Zn2SO [P-4m2] was studied in WC (remark: doubtful: the cell and its end members may not have kept one structure), where its mixing energy relative to ZnS and ZnO in the F-43m structure equals 97.05 meV per atom.